Relaxed structures from a DFT study of a free-standing 0.73 nm thick (110) film of Ni (Fm-3m); 6 atomic layers

They can include metastable forms, forms that only their symmetry keeps from distorting, and reference structures, such as a clean host or a free molecule. Many lattices were held, and may come from another functional.

A film (6 Ni atoms, net moment 4 μB), relaxed in PBEsol:
6
Lattice="2.4478 0 0 0 3.4617 0 0 0 21.1" pbc="T T F"
Ni 1.224 1.731 7.587
Ni 0 0 8.691
Ni 1.224 1.731 9.938
Ni 0 0 11.162
Ni 1.224 1.731 12.409
Ni 0 0 13.513
